{"compound": "TiZr2Pb2BaO9", "space_group": "#156", "method": "MACE-MPA-0+D3(BJ) (machine-learned potential)", "remark": "doubtful: the cell and its end members may not have kept one structure", "energy of mixing from Pb3Zr2TiO9 and Ba3Zr2TiO9 in the P3m1 structure [meV/atom]": 6.273}